InGaAl8As4P6 (Pm), -0.75% biaxial strain parallel to (001); evGW@r²SCAN; calculated E_gap: 2.0 eV
C18H10F2N2 (P2_1/c); HISS (remark: doubtful); electron band mass: 2.45 mₑ
Ag2CdSiSe4 (I-42m); r2SCAN; lowest optical phonon frequency at Γ (imaginary shown as negative): 27.13 cm^-1
C4F12O5Sb2 (C2/c), at 4 GPa; DD-PBE0; calculated E_gap: 8.8 eV